{"compound": "a 2-atom Mg cluster on Si(100)-(2×1), with one H on each dimer atom", "system": "lowest form found, unreacted with the surface", "method": "r²SCAN+rVV10", "remark": "this method missed its lab check; the intact adatom is only metastable", "binding energy per atom against isolated adatoms (positive if bound) [eV]": 0.17, "energy to detach one atom as an isolated adatom [eV]": 0.34}
{"compound": "3 Fe atoms clustered on an α-cristobalite SiO₂(101) surface having 4.9 single surface hydroxyls (one OH per Si) per nm²", "system": "most stable cluster geometry obtained, surface reaction not included", "method": "r²SCAN+rVV10", "remark": "this method missed its lab check; rests on an intact structure that is metastable against reacting with the surface", "binding energy per atom against isolated adatoms (positive if bound) [eV]": 1.07, "energy per atom relative to the bulk metal [eV]": 3.00, "binding energy per atom against free atoms (positive if bound) [eV]": 1.89}